Formula, System, Functional, Remark, "Reaction energy to the adsorbed products, relative to the separated reactants [eV]"
amorphous HfO2 surface bearing 6.7 OH groups per nm², "reaction [C5HF6O2]* + HfCl4 → Cl* + [C5HF6O2]HfCl3* at a full inhibitor layer of hexafluoroacetylacetone (enol) (bound by Hhfac + OH* → C5HO2F6* + H2O; 2.5 per nm²), less one molecule per cell,, supercell area of 1.19 nm²", rev-vdW-DF2//r2SCAN+rVV10, not checked against measurements; in the adsorbed product the ligand only bridges to the surface; one patch of a glass that a learned potential made; the reference layer relaxed to a lower form, -0.94